DFT results

CdO (I4/m), uniaxially strained by +3.6% along [100]
functional: HSE06 hybrid DFT
lowest optical phonon at the zone centre (negative if imaginary): 46.44 cm⁻¹